First-principles data

PBE+D4 run on wurtzite InP, (11-20)-oriented surface, 8.4 Å thick layer finished: surface energy = 0.73 J/m2; vs experimental value: InP (F-43m): surface energy = 0.86 J/m² (single crystal, (110) face, indentation bend fracture)
MACE-MPA-0 (machine-learned potential) run on Ta2NbTe6 (No. 12) finished: energy of formation = -0.45 eV/atom
HSE06@PBE run on Ga2O3, (0001) film, thickness ≈ 9 Å, Y substituted for the outermost Ga finished: calculated smallest direct gap = 2.978 eV
GFN1-xTB (tight binding) run on Ge4CSi3 (No. 156) finished: density of states within about 0.4 eV of the Fermi level = 0.103 states/eV per atom, energy of mixing from Ge5Si3 and C5Si3 in the P3m1 structure = 184.9 meV/atom